| Crystal | Space group | System | Theory | Result | lab value |
|---|---|---|---|---|---|
| HfSSe | P3m1 | - | HSE06@PBE | calculated lowest direct bandgap 2.527 eV | - |
| Li₂AgNbS₄ (lithium silver niobium sulfide) | P-42m, No. 111 | - | DFT-PBEsol | D_calc 2.676 g/cc; mean nearest-neighbour distance 2.367 angstrom; cell length a 6.053 angstrom; c-axis lattice parameter 5.807 angstrom; mean bond length at the Li site for 4-fold coordination 2.492 angstrom; mean bond length at the Ag site for 4-fold coordination 2.522 angstrom | - |
| Ta₃Ti₂C₅ (tantalum titanium carbide) | C2/m, No. 12 | - | PET-OMAD-S (machine-learned potential) | Hill shear modulus 164.7 GPa; VRH-averaged elastic modulus E 411.1 GPa; Poisson's ratio (Voigt–Reuss–Hill average) 0.248 | - |
| TaSe2 | - | Cl substituting for Se in a sheet, 12.5% Cl | DFT (LDA) | D(E) averaged from about 0.4 eV below to about 0.4 eV above EF 0.492 states/eV per atom | - |
| ordered Sn₀.₅Ge₀.₅Se₂ | - | 2D sheet | DFT-PBEsol | electron affinity (EA) 5.52 eV | - |
| low cristobalite (O₂Si) | - | (100) slab, 7.6 Å film | DFT-PBE | surface energy σ 0.52 J m⁻² | O2Si (phase not stated): mean surface energy = 0.3 J/m² |
| Au-Ga compound AuGa₂ | Fm-3m, No. 225 | (111) slab, 3.5 Å film | DFT-PBEsol | surface energy σ 0.68 J m⁻² | - |
| ordered PdGe₀.₅Si₀.₅ (100) | Pmn2₁, No. 31 | 5.2 Å film | DFT-PBEsol | workfunction 4.68 eV | - |